Calculated properties

PBE+D3 run on rhombohedral InGa2AlO6 (R3, no. 146), -4.5% biaxial strain in the (0001) plane, other dimensions held (remark: doubtful) finished: hole mass (harmonic mean over directions) = 2.550 m_e